Simulation summary

CoNiCu6 [P3m1], (11-20) surface, 6.2 Å film by SevenNet-l3i5 (machine-learned potential) => γ_surf 1.77 J/m²
NbPtGe (0 1 0) surface [P21/m], 5.8 Å film by MACE-MPA-0 (machine-learned potential) => γ_surf 1.70 J/m²